Computed values

Zr10MnSb5 (C2), neutral point defect V_{Sb} (next to 10 Zr), 32-atom cell; GGA-PBEsol; density of states N(E) averaged over approximately EF ± 0.4 eV 0.924 states/eV per atom; spin polarization near the Fermi level 3.59 %; net magnetic moment of the simulation cell (spin only) 3 Bohr magnetons; largest local magnetic moment (spin contribution) 2.021 Bohr magnetons
Ti3MnPd4 (P4/mmm); GGA-PBEsol; density of states N(E) averaged over approximately EF ± 0.2 eV 0.659 states/eV per atom; polycrystalline shear modulus in the Voigt-Reuss-Hill approximation 46.79 GPa; Young's modulus (Voigt–Reuss–Hill average) 129.5 GPa; c11 223.6 GPa; c12 177.8 GPa; c13 163.4 GPa